Computed values

pristine Mo(110), surface Mo atom (bonded to 10 Mo, and to 2 N of the adsorbate; level with the adsorbate-free surface's top heavy atom; one of 2 alike) beside intact adsorbed N2, surface concentration Γ = 0.89 nm⁻² by RPBE ΔSCF on r2SCAN+rVV10 geometries → core-level Mo 3d5/2 binding energy (from the Fermi level, calibrated to one measured line) 227.91 eV, core-level Mo 3d5/2 binding-energy shift (relative to the substrate's own line) 0.02 eV